Calculated properties

DFT (r2SCAN) gives Mn2Fe6GeAs7 in Pm a max. atomic moment of 3.06 Bohr magnetons and an energy change from FM to the most stable non-FM ordering of -54 meV per magnetic atom.

DFT (r2SCAN) predicts that Ca15OsO16 in Im-3m has a crystal density of 4.06 g/cc, a decomposition energy ΔEd (compound minus competing phases) of 93 meV per atom and a cohesive energy of 5.64 eV per atom.

DFT (r2SCAN) gives CsLa12Zn6Ge5AsO13 in P21/m a crystal density of 6.27 g/cc, a decomposition energy ΔEd (compound minus competing phases) of 15 meV per atom and a cohesive energy of 5.43 eV per atom.

DFT (r2SCAN) gives LuAP perovskite(100) a specific surface energy of 1.88 J m-2.

the study of doping limits (r2SCAN, against HSE06's band edges) predicts that CdZnSeS in R3m has a depth of the n-type pinning level below the bottom of the conduction band of -0.46 eV and a lowest Fermi level attainable by p-type doping, referenced to the VBM of -0.39 eV.

hybrid DFT (HSE06) gives Ti2Ru4SnSi in P4/mmm a theoretical band gap Eg of 0.72 eV.

DFT (r2SCAN) gives Ca3Pt in P63/mmc a theoretical band gap Eg of 0.00 eV.

r2SCAN+rVV10 predicts that PbMg3Ti4O12 in R-3 has an energy gain upon hole self-trapping of 0.07 eV and a self-trapped hole level depth of 1.32 eV.